{"compound": "AsGa₂Al₅N₈", "space_group": "P4̄2m", "method": "PET-MAD-S 1.6 (machine-learned potential)", "formation energy [eV/atom]": -1.0}
{"compound": "Na2CuClBr2", "space_group": "P3m1", "method": "r2SCAN+D3(BJ)", "remark": "doubtful: it includes the strain energy of another functional's geometry", "formation energy [eV/atom]": -1.4}